Simulation summary

Crystal & Space group & Case & Functional & Remark & Result \\
\hline
trigonal V$_2$Nb$_4$C$_3$ & P31m, No. 157 & - & DFT-PBEsol & without LO-TO splitting & highest zone-center phonon frequency 701 cm⁻¹ \\
Mo2FeB2 & P4/mbm & Al substituting for B, 1 in 12 & DFT-r2SCAN & - & lattice constant a 5.830 Å; lattice constant c 3.172 Å; mean distance from the doped site to its nearest neighbour 2.083 Å; change in volume per atom 3.192 % \\